According to PBEsol, scheelite-type barium molybdate(VI) [I41/a, #88] (at 3 GPa) has a GH of 26.75 GPa, a modulus of elasticity (Hill average) of 71.97 GPa, an elastic stiffness coefficient c11 of 114.2 GPa, an elastic stiffness coefficient c12 of 76.37 GPa and an elastic stiffness coefficient c13 of 57.61 GPa.

According to LDA, rock-salt TaC [Fm-3m] has an electronic density of states near the Fermi level (within about 0.2 eV) of 0.308 states/eV per atom and an average Fermi velocity of 9.667 10⁵ m/s.

At the PBEsol on HSE06 bands with spin–orbit coupling level, rocksalt strontium monoselenide [Fm-3m, #225] (at 4 GPa) shows a spherically averaged electron mobility μn (300 K) of 71.86 cm²/(V s) and a hole mobility μh at room temperature (averaged over directions) of 40.69 cm²/(V s).

At the r2SCAN level, ordered Hf0.25Zr0.25Ti0.5N [Cmmm, #65] shows an E_form of -1.88 eV atom⁻¹.